{"formula": "freestanding ZrO2 membrane with (111) faces and 6 cation layers, derived from the polar oIII polymorph (Pca2_1)", "case": "P along c, +P face capped with 1 OH⁻ and −P face with 1 H⁺, 2 Al substituting Zr plus 1 O vacancy per 46 Å² cell, dopants in the top cation layer of the −P face", "xc": "LDA on r2SCAN+rVV10 geometries", "remark": "not checked against measurements; includes a lasting rearrangement of the host", "solution energy E_sol with respect to α-alumina and monoclinic ZrO2 [eV per Al]": 0.755}